Gd2SrO4 (Pnma) | r²SCAN | ΔE_f -3.5 eV/atom
PbAlO4B (Pnma) | r2SCANh | ΔE_f -2.5 eV/atom
GaZn2AgS4 (I-42m) | r2SCAN+rVV10 | ΔE_f -0.8 eV/atom
PH4Br (P4/nmm) | r2SCAN+rVV10 | ΔE_f -0.2 eV/atom [observed: formation enthalpy -128 kJ/mol]
Fe15Co (Pm-3m) | r²SCAN | ΔE_f 0.0 eV/atom
Ti3Se4 (Cmmm), ISPIN = 1 | r²SCAN | ΔE_f -1.2 eV/atom
Tc3P (I-42m) | r²SCAN | ΔE_f -0.4 eV/atom
Y2Si3O9 (P63/mcm) | r2SCAN+rVV10 | ΔE_f -3.4 eV/atom
CoPr2C (Immm) | r²SCAN | ΔE_f -0.2 eV/atom
CoAs (P63/mmc) | r2SCAN+rVV10 | ΔE_f -0.2 eV/atom [observed: CoAs (Pnma): formation enthalpy -40.6 kJ/mol (298.15 K)]
NaLa2RuO6 (P21/c) | r²SCAN | ΔE_f -2.6 eV/atom
Au2Y5 (C2/c) | r²SCAN | ΔE_f -0.6 eV/atom